Calculated properties

With PBEsol, we obtain for rhombohedral NbCd2YO6 [R3] a static dielectric constant of 27.

When unstrained CoFe (CsCl type (B2), Pm-3m) is measured, the saturation moment per atom is 2.35 μB (atomically ordered). With r²SCAN+rVV10, we obtain for B2 CoFe [Pm-3m] (+1.2% biaxial strain in the (110) plane) a magnetic moment of 2.4 μB/atom.

With r2SCAN, we obtain for tetragonal V2LuLaO8 [I-4m2] a formation energy of -3.3 eV/atom.

Calculations on rhombohedral AlGa3BP5 [R3m] with GFN1-xTB (tight binding) yield a volume of 20 Å³/atom.

With r²SCAN+D3(BJ), we obtain for trigonal ZrP2O6F2 [P-3m1] (+1% (0001) biaxial strain) an energy relative to the unstrained cell of 1.597 meV/atom and a mean in-plane stress, positive in tension of 1.893 GPa.

With PBEsol, we obtain for orthorhombic PtPdCa2Ge6 [Amm2] a density of states within about 0.4 eV of the Fermi level of 0.323 states/eV per atom and a highest zone-centre vibration of the computed cell of 254.0 cm⁻¹.

With PBEsol, we obtain for orthorhombic AlV5 [Cmmm] (pressurized to 10 GPa) a volume of 13 Å³/atom.

With PET-MAD-S 1.6+D3(BJ) (machine-learned potential), we obtain for trigonal Al2Mg2S2Se3 [P-3m1] a formation energy of -1.4 eV/atom.

Calculations on trigonal ZnCa2O3 [P-3m1] with PBEsol yield a lowest optical phonon at the zone centre (negative if imaginary) of 87.88 cm⁻¹, a mean electronic relative permittivity of 4.322 and a long-wavelength refractive index (mean over directions) of 2.079.

With PET-OMAD-S (machine-learned potential), we obtain for orthorhombic ordered NaMg0.5Zn0.5Sb0.5As0.5 [Pmm2] a volume of 24 Å³/atom.

Calculations on cubic TlLu3C [Pm-3m] with PBEsol yield a volume of 21 Å³/atom.

Calculations on trigonal AgLaRb2I6 [P-3m1] with r²SCAN+D4 yield an electron effective mass of 0.75 m_e.